First-principles data

* NiCl<sub>2</sub>* → NiCl* + Cl* on Ni-precovered Ni/Si-terminated NiSi(111) (7.8 Ni/nm²), surface cell area 1.16 nm²: RPBE//rev-vdW-DF2 (remark: the barrier may be too high, as the path starts above the reactants' lowest state; the saddle has no imaginary mode on a rigid slab; the clean surface's value is doubtful) ΔE<sub>TS</sub> relative to the clean surface (gas-phase reference for both) -0.25 eV
* H<sub>2</sub> adsorbed on the Mo(110) surface precovered with 3.6 × 10^14 PF<sub>3</sub>/cm², surface cell area 1.12 nm²: optB88-vdW//rev-vdW-DF2 (remark: the same calculation in rev-vdW-DF2 missed its lab check on clean surfaces; it may split as it lands) adsorption energy, with more negative values meaning stronger binding -0.46 eV
* excess Ge atom in non-crystalline Ta<sub>2</sub>O<sub>5</sub>, average of the lowest-energy sites of the cells: DD-PBE0 on r2SCAN geometries (remark: not checked against measurements; a learned potential made the glass) (0/2+) thermodynamic transition level above the valence band edge 4.32 eV
* amorphous In-Ga-Zn-O (In:Ga:Zn = 1:3:6), Zn atom (bonded to 4 O; to 3 O without the defect; 2.73 Å from the defect) at interstitial H (charge -1; as a hydroxyl; nearest metals Ga at 2.3 Å, Zn at 2.3 Å, Zn at 2.6 Å, Zn at 2.7 Å and Zn at 2.8 Å): r2SCAN meta-GGA (remark: not checked against measurements; a learned potential made the glass; metals trap two of the electrons, and in HSE06 such forms are almost never as stable as charge +1; without the cell's charged background, about 0.2 eV higher per unit of positive charge; with the core hole its sign may differ) Zn 1s binding energy shift without final-state effects, relative to the Zn average in the defect-free film -0.17 eV, initial-state Zn 1s core-level binding energy shift relative to the same atom in the defect-free structure -1.00 eV
* HfO2 in Pca21, La on Hf's site next to Mg on Hf's site, charge 0, spin 1/2, about C1 symmetry, nucleus: O with 3 Hf at 2.05 to 2.24 Å, 2.48 Å from the atom with the most spin: HSE06 hybrid DFT (remark: the electron may be partly the host's own) isotropic ¹⁷O hyperfine constant A<sub>iso</sub> -23.7 MHz, A<sub>dip</sub>(¹⁷O) (A∥ = A<sub>iso</sub> + 2A_dip) -19.7 MHz, ¹⁷O NQCC 2.20 MHz, asymmetry parameter η 0.84, atomic spin population (Voronoi partitioning) 0.114 electrons, PAW-sphere s spin population of the atom 0.004 electrons
* amorphous In-Ga-Zn-O (In:Ga:Zn = 5:1:6), O atom (of those within 4 Å) whose 1s level changes most at interstitial H (charge -1): r2SCAN ΔSCF (remark: not checked against measurements; a learned potential made the glass; some sites include a lasting rearrangement of the glass; most sites probably have a lower form) site-to-site variation (1σ) in the O 1s core-level shift across 28 sites 0.48 eV
* amorphous In-Ga-Zn-O (In:Ga:Zn = 3:1:2), O atom (bonded to 2 In and 2 Zn; 3.24 Å from the defect) at interstitial H (charge +1; as a hydroxyl; nearest metals Zn at 2.3 Å, Zn at 2.5 Å, Zn at 2.8 Å, Ga at 3.1 Å and Zn at 3.1 Å): r2SCAN meta-GGA (remark: not checked against measurements; a learned potential made the glass; without the cell's charged background, about 0.2 eV higher per unit of positive charge; with the core hole its sign may differ) O 1s binding energy shift without final-state effects, relative to the O average in the defect-free film -0.26 eV, initial-state O 1s core-level binding energy shift relative to the same atom in the defect-free structure -0.31 eV
* 4H-SiC in P63mc, Ir on Si's site, 4H polytype, charge -1, spin 1, on the hexagonal site of Si, about Cs symmetry, nucleus: C with 3 Si at 1.84 Å and 1 Ir at 2.08 Å, 2.08 Å from the atom with the most spin: HSE06 hybrid DFT (remark: the ground state is unsure) carbon-13 contact hyperfine coupling 13.0 MHz, ¹³C anisotropic hyperfine parameter b (A∥ = a + 2b) 5.08 MHz, atomic spin population (Voronoi partitioning) 0.149 electrons, PAW-sphere s spin population of the atom 0.005 electrons, spin-up minus spin-down p occupation in the atom's PAW sphere 0.057 electrons
* amorphous SiO<sub>2</sub> slab bearing 4.1 OH per square nanometer of surface, band of the N-C stretch of CH3 bonded to N (mixed with the N-C stretch of CH2 bonded to C and N; one mode per cell) at the reacting site before the step O-H* + (O)2Hf(NEtMe)2* → (O)3Hf(NEtMe)* + HNEtMe (earlier: Hf(NEtMe)4 binds at O-H and loses NEtMe as HNEtMe, then the grafted group loses NEtMe as HNEtMe to another O-H), cell area 1.5 nm²: GGA-PBEsol (remark: such values missed their lab check in r2SCAN+rVV10; one small patch, and a learned potential made the glass) vibrational frequency in the harmonic approximation 1158 cm⁻¹
* amorphous Ga<sub>2</sub>O<sub>3</sub>, O atom (neighbours Ga at 1.82 Å (which has 4 O), Ga at 1.94 Å (5 O), Ga at 1.98 Å (6 O); 2.28 Å from the defect) at an O vacancy (charge +2; the missing O was bonded to 3 Ga; nearest metals Ga at 2.1 Å, Ga at 2.1 Å, Ga at 2.2 Å, Ga at 3.1 Å and Ga at 3.1 Å): HSE06 on r2SCAN geometries (remark: such values missed their lab check; a learned potential made the glass) ¹⁷O quadrupole coupling C_Q (eQV_zz/h) 3.78 MHz, electric field gradient asymmetry parameter 0.60
* reaction Ni(acac)2* → Ni(CH3C(O)CC(CH3)O)(acac)* + H* on Al/Ni-terminated NiAl(110) precovered with 4.9 C2H5 per nm², 1.64 nm² cell, acac: acetylacetonate: harmonic transition-state theory on RPBE//rev-vdW-DF2 (remark: may be too fast, as any rise to the separated fragments isn't counted; the reactant is unbound in this method, so this means little) log10 k<sub>fwd</sub> (s⁻¹) at 200 °C -34.7, log10 k<sub>fwd</sub> (s⁻¹) at 300 °C -26.9, log10 k<sub>fwd</sub> (s⁻¹) at 400 °C -21.4
* gaseous FeCpCl(CO)2, name: dicarbonylchloro(cyclopentadienyl)iron: binary-encounter-Bethe (BEB) theory on G0W0 levels//ωB97X-D3(BJ) (remark: not checked against measurements) electron-impact total ionization cross section (TICS) at 70 eV 24.0 Å², electron-impact total ionization cross section (TICS) at 100 eV 24.2 Å², electron-impact total ionization cross section (TICS) at 200 eV 20.3 Å², electron-impact total ionization cross section (TICS) at 500 eV 12.5 Å², electron-impact total ionization cross section (TICS) at 1000 eV 7.73 Å²
* (100)-oriented Si<sub>0.5</sub>Ge<sub>0.5</sub> in the 2×1 dimer reconstruction with one chemisorbed H at every dimer atom, N atom (in C4H12NSi; bonded to 2 C and Si) of the adsorbed product of the step Si-H* + SiH2(NEt2)2 → Si-SiH2(NEt2)* + HNEt2, coverage 0.82 × 10¹⁴ cm⁻²: HSE06 ΔSCF on r2SCAN+rVV10 geometries (remark: its lab check passed, but had no case like this; one random arrangement of the alloy; the product may have lower forms) BE(N 1s) relative to E<sub>vac</sub> of the surface prior to adsorption (single-line experimental calibration) 402.75 eV
* Mo3Si in Pm-3n, free-standing 0.87 nm diameter [110] nanowire, 28 atoms per repeat, as Mo21Si7, 300 K, current along the wire: RPBE on rescaled r2SCAN geometries (remark: not checked against measurements) ballistic conductance 2.70 G₀, ballistic conductance per unit cross-sectional area 0.348 ×10¹⁵ S/m², bulk-normalized ballistic conductance per area 0.456, relative conductivity σ/σ<sub>bulk</sub> (constant-τ approximation, same τ for both) 0.214
* gaseous TeMe(NHtBu), name: (tert-butylamido)(methyl)tellurium: CCSD(T)//ωB97X-D3(BJ) (remark: not checked against measurements; the ion is at best metastable) first adiabatic ionization energy 7.21 eV
* H-terminated Si(100)-(2×1) (one H per dimer atom), one impact of a neutral 50 eV Ar atom, off-normal angle 75°, line of incidence missing H at 1.4 Å above the top by 1.98 Å and H at 1.4 Å above the top by 1.01 Å, substrate at 0 K, z measured downward from the highest host atom, z < 0 above: r2SCAN molecular dynamics (remark: one trajectory, not a mean) projectile d<sub>NN</sub> (t = 0.8 fs) 3.00 angstrom, projectile d<sub>NN</sub> (t = 5 fs) 2.56 angstrom, projectile d<sub>NN</sub> (t = 9.2 fs) 2.24 angstrom, projectile d<sub>NN</sub> (t = 13.4 fs) 2.10 angstrom, projectile d<sub>NN</sub> (t = 17.6 fs) 2.16 angstrom, projectile d<sub>NN</sub> (t = 21.8 fs) 2.42 angstrom